First-principles data

crystal & symmetry & theory & remark & energy of mixing from KTlCu2Cl4 and KTlCu2Br4 in the I222 structure [meV/atom] \\
\hline
KTlCu2Br3Cl & P1 & DFT-HSE06 & doubtful & 2.051 \\